| Crystal | Symmetry | System | Theory | Remark | Result |
|---|---|---|---|---|---|
| IrPTe | P2$_{1}$/c, monoclinic | - | vdW-DF2 | doubtful: it includes the strain energy of another functional's geometry | heat of formation -0.20 eV atom⁻¹ |
| IAtCl$_{2}$ | P$\bar{1}$, triclinic | - | rVV10 | - | heat of formation -0.43 eV atom⁻¹ |
| In$_{2}$PbZnCl$_{6}$ | R$\bar{3}$, rhombohedral | - | MACE-MPA-0 (machine-learned potential) | - | frequency of the lowest Γ-point optical mode (negative values denote imaginary frequencies) 36.69 cm⁻¹ |
| LiNbO2 | P63/mmc | +3% uniaxial strain along [1-100], other dimensions held | DFT-r2SCAN | - | orientationally averaged effective hole mass (harmonic average) 0.630 m₀; strain-induced change in total energy 11.03 meV per atom; longitudinal stress in uniaxial tension (+) or compression (−) 12.33 GPa |
| VMoSe$_{4}$ | Cm, monoclinic | - | r2SCAN+D3(BJ) | - | computed electronic band gap 0.00 eV |
| SnPtS2Te2 | Imm2 | -1% uniaxial strain along [010] | DFT-PBEsol | - | mean atomic volume 25.5 Å³/atom |
| In6AlSb6As | R3m | at 2 GPa | DFT-r2SCAN | - | unit-cell edge length a 4.495 Å; c-axis length 77.11 Å; mass per unit volume 5.618 g/cm3; mean NN distance 2.724 Å; mean bond length between the In site and its 4 nearest neighbours 2.764 Å |
| Co$_{3}$Si | Pm$\bar{3}$m, cubic | - | rev-vdW-DF2 | - | second-order elastic constant C$_{12}$ 198.3 GPa; second-order elastic constant C$_{44}$ 169.1 GPa; maximum site-projected spin moment 0.320 μ_B; Poisson's ratio ν$_{H}$ in the Hill approximation 0.289 |